crystal, space group, case, theory, E_vac − E_VBM [eV]
orthorhombic Al2As3Ga, "Imm2, orthorhombic", "(1 0 0) surface, 6.1 Å film", PBE, 5.25
chalcopyrite silver gallium sulfide, -, "(1 1 0) surface, 4.1 Å film", LDA, 6.52